Ag3LaO4 (Pm-3n, cubic) by MS1 → density of states within about 0.4 eV of the Fermi level 0.328 states/eV per atom
WNb6TaC4 (P3m1, trigonal) by r2SCAN+SOC → density of states within about 0.4 eV of the Fermi level 0.376 states/eV per atom
ZrW3S6Te2 (Imm2, orthorhombic), uniaxially strained by +2% along [001], zero transverse strain by r2SCAN+rVV10 → density of states within about 0.4 eV of the Fermi level 0.366 states/eV per atom
RhIr3CaSr (R-3m, rhombohedral), 25% unlike-species pairs, R-3m ordering by r²SCAN → density of states within about 0.4 eV of the Fermi level 0.898 states/eV per atom, energy relative to the R3m order -8.322 meV/atom
Ga2InZn3Pt8Ti2 (I4/mmm, tetragonal) by GGA-PBEsol → density of states within about 0.4 eV of the Fermi level 0.388 states/eV per atom
C4N5Se3 (P-1, triclinic), keeping the C4N5S3 lattice by vdW-DF2 → density of states within about 0.4 eV of the Fermi level 0.178 states/eV per atom
Mn17La2 (R-3m, rhombohedral) by GGA-PBEsol (remark: doubtful) → density of states within about 0.4 eV of the Fermi level 1.181 states/eV per atom, spin polarisation near the Fermi level 1.02 %, shear modulus (Hill average) 67.91 GPa, Young's modulus (Hill average) 176.6 GPa, elastic constant C11 239.7 GPa, elastic constant C12 101.3 GPa
Nb3Ta8 (C2/m, monoclinic), (001) in-plane biaxial strain of -1% by GGA-PBEsol → density of states within about 0.4 eV of the Fermi level 1.325 states/eV per atom, energy relative to the unstrained cell 3.098 meV/atom, mean in-plane stress, positive in tension -2.758 GPa
Ni6VGe6 (P6/mmm, hexagonal) by GGA-PBEsol → density of states within about 0.4 eV of the Fermi level 0.580 states/eV per atom, spin polarisation near the Fermi level -10.34 %, shear modulus (Hill average) 78.34 GPa, Young's modulus (Hill average) 203.7 GPa, elastic constant C11 248.4 GPa, elastic constant C12 116.0 GPa
Nb3TaN4 (P2_1/m, monoclinic), at p = 3 GPa by DFT-LDA → density of states within about 0.4 eV of the Fermi level 0.393 states/eV per atom
alpha-AlTi3C2, (11-20) in-plane biaxial strain of -1% by GGA-PBEsol → density of states within about 0.4 eV of the Fermi level 0.317 states/eV per atom, energy relative to the unstrained cell 3.005 meV/atom, mean in-plane stress, positive in tension -3.951 GPa
Sn2Os (Fmmm, orthorhombic), keeping the FeSn2 lattice by BEEF-vdW → density of states within about 0.4 eV of the Fermi level 0.693 states/eV per atom
Mg4BC (P-3m1, trigonal), 100% unlike-species pairs, P-3m1 ordering by TM → density of states within about 0.4 eV of the Fermi level 0.287 states/eV per atom, energy relative to the P3m1 order 0.008 meV/atom
Pd18Ta2InCd3 (I4mm, tetragonal) by HSE12s → density of states within about 0.4 eV of the Fermi level 0.316 states/eV per atom
Mg2Pd5Ag3Au2 (Cm) by WC → density of states within about 0.4 eV of the Fermi level 0.361 states/eV per atom
Pb3Ba (R-3m, rhombohedral), (0001) in-plane biaxial strain of -1.6% by optB88-vdW → density of states within about 0.4 eV of the Fermi level 0.521 states/eV per atom, energy relative to the unstrained cell 3.381 meV/atom, mean in-plane stress, positive in tension -0.933 GPa
Ni17La2 (R-3m, rhombohedral), keeping the La2Fe17 lattice by r²SCAN → density of states within about 0.4 eV of the Fermi level 1.084 states/eV per atom, spin polarisation near the Fermi level -67.08 %, largest spin moment on one atom 0.608 μB
AuPd2Sr4 (R-3m, rhombohedral), 100% unlike-species pairs, R-3m ordering by GGA-PBEsol → density of states within about 0.4 eV of the Fermi level 0.557 states/eV per atom
BiSn4Au2Ni6Sb (P1, triclinic) by N12 → density of states within about 0.4 eV of the Fermi level 0.494 states/eV per atom
Bi4SeS (P-3m1) by HSE → density of states within about 0.4 eV of the Fermi level 0.390 states/eV per atom
Al8Rh5Ir (P2/m, monoclinic) by OFR2 → density of states within about 0.4 eV of the Fermi level 0.423 states/eV per atom
HfZr3P4 (P-6m2), P-6m2 order with 20% unlike pairs by GGA-PBEsol → density of states within about 0.4 eV of the Fermi level 0.291 states/eV per atom, energy relative to the P-3m1 order -0.855 meV/atom
Re2U (P6_3/mmc, hexagonal) by GGA-PBEsol → density of states within about 0.4 eV of the Fermi level 1.737 states/eV per atom
Cu3P2 (P4_2/nmc, tetragonal) by GGA-PBEsol → density of states within about 0.4 eV of the Fermi level 0.503 states/eV per atom
CrN (I4/mmm, tetragonal) by optB86b-vdW → density of states within about 0.4 eV of the Fermi level 0.789 states/eV per atom, largest spin moment on one atom 2.219 μB; vs experimental value: CrN (NaCl type): ordered moment 2.4 μB (for Cr, low temperature, neutron diffraction)
HfNb5WN7 (I4mm) by r²SCAN → density of states within about 0.4 eV of the Fermi level 0.362 states/eV per atom
W3TaSe8 (P-6m2, hexagonal) by MVS → density of states within about 0.4 eV of the Fermi level 0.182 states/eV per atom
E-phase NiTiSi, uniaxially strained by +1% along [100] by GGA-PBEsol → density of states within about 0.4 eV of the Fermi level 0.532 states/eV per atom, energy relative to the unstrained cell 0.857 meV/atom, uniaxial stress, positive in tension 2.342 GPa
FeWTa2 (P4/mmm, tetragonal), non-spin-polarized by GGA-PBEsol → density of states within about 0.4 eV of the Fermi level 0.815 states/eV per atom, energy relative to the ferromagnetic start 38.79 meV per Fe atom
Zr4CoN5 (I4/m, tetragonal), non-spin-polarized by r2SCAN+rVV10 → density of states within about 0.4 eV of the Fermi level 0.552 states/eV per atom
Pb8AgCuAu2Ni4 (C2/m, monoclinic) by vdW-DF2 → density of states within about 0.4 eV of the Fermi level 0.574 states/eV per atom
InCu6O8 (Fm-3m, cubic) by vdW-DF3-opt1 → density of states within about 0.4 eV of the Fermi level 0.448 states/eV per atom